According to DFT-HSE06, Sn on As's site in zinc-blende GaAs [F-43m] (charge 0, spin 1/2, about C1 symmetry, nucleus: Ga with 3 As at 2.45 to 2.46 Å and 1 Sn at 2.54 Å, 2.54 Å from the atom with the most spin) (remark: probably depends on the cell's size; sensitive to the k-mesh; rough, as it's sensitive to the k-mesh; the isotropic part lacks core polarization) has an A_iso(⁶⁹Ga) of -43.6 MHz and an axial hyperfine coupling constant b of ⁶⁹Ga (with A∥ = a + 2b) of -0.85 MHz.
At the PBEsol on HSE06 geometries level, a Fe substitutional on Ga adjacent to a N interstitial (Fe_Ga–N_i) in gallium(III) nitride (charge +1, spin 5/2, about C1 symmetry, nucleus: Ga with 4 N at 1.89 to 2.09 Å, 3.48 Å from the atom with the most spin) (remark: a state with opposed spins is lower; not HSE06's ground state; the isotropic part lacks core polarization) shows an A_iso(⁶⁹Ga) of 17.2 MHz and an axial hyperfine coupling constant b of ⁶⁹Ga (with A∥ = a + 2b) of 3.34 MHz.
At the DFT-HSE06 level, Hf on Ga's site next to a vacancy of Ga in beta-Ga2O3 [C2/m] (charge 0, spin 1, on the Ga site with 4 O at a mean 1.84 Å and the Ga site with 4 O at a mean 1.84 Å, about C2h symmetry, nucleus: Ga with 6 O at 1.92 to 2.08 Å, 1.98 Å from the atom with the most spin, mean of 4 alike) (remark: the isotropic part lacks core polarization) shows an A_iso(⁶⁹Ga) of -41.7 MHz and an axial hyperfine coupling constant b of ⁶⁹Ga (with A∥ = a + 2b) of -0.29 MHz.
According to DD-PBE0 on HSE06 geometries, a Ga substitutional on Al adjacent to an Al vacancy defect (Ga_Al–Vac_Al) in aluminium nitride (charge 0, spin 3/2, about Cs symmetry, nucleus: Ga with 4 N at 1.92 to 1.95 Å, part of the defect, 3.75 Å from the atom with the most spin) (remark: the isotropic part lacks core polarization) has an A_iso(⁶⁹Ga) of -26.4 MHz and an axial hyperfine coupling constant b of ⁶⁹Ga (with A∥ = a + 2b) of 1.06 MHz.
At the DD-PBE0 on HSE06 geometries level, a Ga substitutional on Al adjacent to an O vacancy defect (Ga_Al–Vac_O) in θ-aluminium oxide (charge +1, spin 1/2, on the Al site with 4 O at a mean 1.77 Å and the O site with 3 Al at a mean 1.83 Å, about Cs symmetry, nucleus: Ga with 3 O at 1.83 to 1.87 Å, part of the defect and with the most spin) (remark: this charge is never the stable one; the isotropic part lacks core polarization) shows an A_iso(⁶⁹Ga) of 2281 MHz and an axial hyperfine coupling constant b of ⁶⁹Ga (with A∥ = a + 2b) of 88.0 MHz.